First-principles data

When Bi2AuCuS4 in Pm is calculated with GGA-PBEsol, the minimum first-shell distance around Bi is 2.742 Å and the longest Bi–neighbour distance in the first coordination sphere is 3.410 Å.
When V2MnCoAs2 in R3m is calculated with GGA-PBE (remark: without LO-TO splitting), the highest optical phonon frequency at Γ is 332 cm⁻¹.
We ran MS2 on Si5CGe4 in R3m, #160 (+2% [0001] uniaxial strain) and found that its DOS within ~0.2 eV of E_F is 0.040 states/eV per atom.
When NiPtSi2 in Pmn2_1, #31 (ε_biax = -2% in the (001) plane) is calculated with GGA-PBE, the DOS within ~0.2 eV of E_F is 0.300 states/eV per atom, the strain energy is 9.906 meV/atom and the mean in-plane stress σ_∥ (positive = tensile) is -5.771 GPa.